DFT-HSE06 run on Co2Ni8Zn in C2/m, monoclinic finished: computed bandgap energy = 0.0 eV
r2SCAN+rVV10 run on germanium(II) fluoride (GeF2) in P212121, orthorhombic finished: b-axis electron effective mass = 0.73 m_e, electron effective mass along the c axis = 1.3 m_e, electron effective mass along the a axis = 1.7 m_e